Calculated properties

CH3CHO* → CH3CO* + H* on Cu(111) / harmonic transition-state theory on optB88-vdW//rev-vdW-DF2 (remark: the same calculation in rev-vdW-DF2 missed its lab check on barriers) / log10 of the forward rate constant in s⁻¹ (200 °C) 4.3 / log10 of the forward rate constant in s⁻¹ (300 °C) 5.7 / log10 of the forward rate constant in s⁻¹ (400 °C) 6.6 / log10 of the backward rate constant in s⁻¹ (300 °C, per site at unit coverages) 8.1 / log10 of the reaction probability per collision from the gas (300 °C) -6.9
conversion of adsorbed C5H4Et and one O adatom into the adsorbates cyclo[C(CH2CH2)CHCHCHCH] and OH on Ru(10-11) / harmonic transition-state theory on r2SCAN+rVV10//rev-vdW-DF2 (remark: the same calculation in rev-vdW-DF2 missed its lab check on barriers) / log10 of the forward rate constant in s⁻¹ (200 °C, per site at unit coverages) -2.6 / log10 of the forward rate constant in s⁻¹ (300 °C, per site at unit coverages) 0.1 / log10 of the forward rate constant in s⁻¹ (400 °C, per site at unit coverages) 2.0 / log10 of the backward rate constant in s⁻¹ (300 °C, per site at unit coverages) 2.0
CH2CHCCH2* + O* → CH2CCHCH* + OH* on Rh(111) / harmonic transition-state theory on r2SCAN+rVV10//rev-vdW-DF2 (remark: the same calculation in rev-vdW-DF2 missed its lab check on barriers; the slab's lower magnetic state isn't used) / log10 of the forward rate constant in s⁻¹ (200 °C, per site at unit coverages) -0.6 / log10 of the forward rate constant in s⁻¹ (300 °C, per site at unit coverages) 1.8 / log10 of the forward rate constant in s⁻¹ (400 °C, per site at unit coverages) 3.5 / log10 of the backward rate constant in s⁻¹ (300 °C, per site at unit coverages) 1.8
reaction Mo((CH3)3CN)2(CH3NCH2)(N(CH3)2)* → Mo((CH3)3CN)2(N(CH3)2)* + CH3NCH2* on Mo(110) / harmonic transition-state theory on rev-vdW-DF2 (remark: this method missed its lab check on barriers; the barrier may be too low, as DFT didn't follow the whole path) / log10 of the forward rate constant in s⁻¹ (200 °C) 7.3 / log10 of the forward rate constant in s⁻¹ (300 °C) 8.2 / log10 of the forward rate constant in s⁻¹ (400 °C) 8.8 / log10 of the backward rate constant in s⁻¹ (300 °C, per site at unit coverages) -0.4
reaction POF3* → PF3* + O* on Ir(111) precovered with 2.9 PF3 per nm², 1.03 nm² cell / harmonic transition-state theory on RPBE//rev-vdW-DF2 (remark: the reactant is unbound in this method, so this means little) / log10 of the forward rate constant in s⁻¹ (200 °C) 12.7 / log10 of the forward rate constant in s⁻¹ (300 °C) 12.7 / log10 of the forward rate constant in s⁻¹ (400 °C) 12.8
the reaction MoH2Cp2* + H* → MoHCp2* + H2* on Si-terminated tetragonal MoSi2(112) / harmonic transition-state theory on optB88-vdW//rev-vdW-DF2 (remark: the same calculation in rev-vdW-DF2 missed its lab check on barriers) / log10 of the forward rate constant in s⁻¹ (200 °C, per site at unit coverages) 2.9 / log10 of the forward rate constant in s⁻¹ (300 °C, per site at unit coverages) 4.6 / log10 of the forward rate constant in s⁻¹ (400 °C, per site at unit coverages) 5.8 / log10 of the backward rate constant in s⁻¹ (300 °C, per site at unit coverages) 1.9
reaction Ni(dmap)2* → Ni(dmap)* + dmap* on Ni(111), dmap: 1-dimethylamino-2-propoxide / harmonic transition-state theory on RPBE//rev-vdW-DF2 (remark: DFT didn't follow the whole path; the reactant is unbound in this method, so this means little) / log10 of the forward rate constant in s⁻¹ (200 °C) 4.7 / log10 of the forward rate constant in s⁻¹ (300 °C) 6.2 / log10 of the forward rate constant in s⁻¹ (400 °C) 7.2
CCCH2CH(O)O* + O* → CCCHCH(O)O* + OH* on W(110) / harmonic transition-state theory on optB88-vdW//rev-vdW-DF2 (remark: the same calculation in rev-vdW-DF2 missed its lab check on barriers) / log10 of the forward rate constant in s⁻¹ (200 °C, per site at unit coverages) -9.4 / log10 of the forward rate constant in s⁻¹ (300 °C, per site at unit coverages) -5.5 / log10 of the forward rate constant in s⁻¹ (400 °C, per site at unit coverages) -2.7 / log10 of the backward rate constant in s⁻¹ (300 °C, per site at unit coverages) 7.3
the reaction Al(CH3CH(CH2)CH3)2(CH3)* → Al(CH3CH(CH2)CH3)2* + CH3* on Al-terminated Al3Ti(110) / harmonic transition-state theory on optB88-vdW//rev-vdW-DF2 (remark: the same calculation in rev-vdW-DF2 missed its lab check on barriers; no saddle, as the path falls straight to the products; further bonds break past the saddle) / log10 of the forward rate constant in s⁻¹ (200 °C) 12.4 / log10 of the forward rate constant in s⁻¹ (300 °C) 12.4 / log10 of the forward rate constant in s⁻¹ (400 °C) 12.4 / log10 of the backward rate constant in s⁻¹ (300 °C, per site at unit coverages) 8.5 / log10 of the reaction probability per collision from the gas (300 °C) 0.0
the reaction CH3CC* → CH2CC* + H* on Al/Sc-terminated Al3Sc(111) / harmonic transition-state theory on optB88-vdW//rev-vdW-DF2 (remark: the same calculation in rev-vdW-DF2 missed its lab check on barriers) / log10 of the forward rate constant in s⁻¹ (200 °C) 4.1 / log10 of the forward rate constant in s⁻¹ (300 °C) 5.8 / log10 of the forward rate constant in s⁻¹ (400 °C) 6.9 / log10 of the backward rate constant in s⁻¹ (300 °C, per site at unit coverages) 7.3
the reaction CH3NH2* → CH3* + NH2* on Si-terminated C49-TiSi2(021) (axes a < c < b) / harmonic transition-state theory on r2SCAN+rVV10//rev-vdW-DF2 (remark: the same calculation in rev-vdW-DF2 missed its lab check on barriers) / log10 of the forward rate constant in s⁻¹ (200 °C) 0.6 / log10 of the forward rate constant in s⁻¹ (300 °C) 3.0 / log10 of the forward rate constant in s⁻¹ (400 °C) 4.7 / log10 of the backward rate constant in s⁻¹ (300 °C, per site at unit coverages) -13.6 / log10 of the reaction probability per collision from the gas (300 °C) -4.3
the reaction Ni(CO)3* → Ni(CO)2* + CO* on Al/Ni-terminated NiAl(110) / harmonic transition-state theory on r2SCAN+rVV10//rev-vdW-DF2 (remark: the same calculation in rev-vdW-DF2 missed its lab check on barriers) / log10 of the forward rate constant in s⁻¹ (200 °C) 9.7 / log10 of the forward rate constant in s⁻¹ (300 °C) 10.2 / log10 of the forward rate constant in s⁻¹ (400 °C) 10.6 / log10 of the backward rate constant in s⁻¹ (300 °C, per site at unit coverages) 9.7